DFT results

uncovered (0001) face of ruthenium, C atom (bonded to 3 H and Si; C-Si 1.86 Å; one of 2 alike) of intact adsorbed SiHMe3, adsorbed at a surface density of 0.99 × 10¹⁴ per cm² / r2SCAN ΔSCF on r2SCAN+rVV10 geometries (remark: not checked against measurements; at best metastable, as a reacted form is lower) / core-level C 1s binding-energy shift (relative to C bonded to 3 H and Si in gaseous SiHMe3, after adding the adsorbate-free surface's work function) -0.94 eV / initial-state part of the C 1s shift (relative to C bonded to 3 H and Si in gaseous SiHMe3, after adding the adsorbate-free surface's work function) 0.73 eV / final-state (screening) part of the C 1s shift (relative to C bonded to 3 H and Si in gaseous SiHMe3, after adding the adsorbate-free surface's work function) -1.67 eV
amorphous WO3 with 4.1 OH per nm² (a model of tungsten's native oxide), reaction O-[C3H9Si]* + MoO2Cl2 → O-MoOCl2(O[C3H9Si])* at a full inhibitor layer of (dimethylamino)trimethylsilane (bound by SiMe3(NMe2) + H* → SiC3H9* + C2H7N; 2.7 per nm²), less one molecule per cell,, 1.46 nm² cell, gas at 10 Pa / transition-state theory on ωB97M-V//r2SCAN+rVV10 (remark: not checked against measurements; one patch of a glass that a learned potential made; with estimated vibrations) / log10 of the rate constant of the reaction from the adsorbed state in s⁻¹ (400 °C) -1.3
Si(100)-(2×1), with one H on each dimer atom, reaction Ru(C6H6)(chd) → RuC12H14(H)* (in which its Ru-C bond parts, with what it took from the surface in brackets; Ru(C6H6)(chd) = (benzene)(1,3-cyclohexadiene)ruthenium), 1.18 nm² cell / rev-vdW-DF2//r2SCAN+rVV10 (remark: not checked against measurements) / reaction energy (from the separated reactants to the adsorbed products) -0.45 eV
the gas-phase dissociative electron attachment e⁻ + TaHCl3 → TaCl3 + H⁻ / ωB97M-V//ωB97X-D3(BJ) (remark: not checked against measurements; a ground state's spin is unsure; spin-contaminated) / thermochemical threshold energy at 0 K 2.02 eV